First-principles data

Formula & Symmetry & Method & Formation enthalpy [eV per atom] \\
\hline
orthorhombic TiCuNaSeS$_{2}$ & Cmcm & r2SCAN & -1.16 \\
monoclinic C$_{10}$H$_{10}$N$_{12}$O$_{2}$Zn & P2$_{1}$/c & r²SCAN+rVV10 & -0.08 \\
tetragonal RuYGe & I4/mmm & r2SCAN & -0.81 \\
orthorhombic PuHgKS$_{3}$ & Cmcm & r²SCAN+rVV10 & -1.36 \\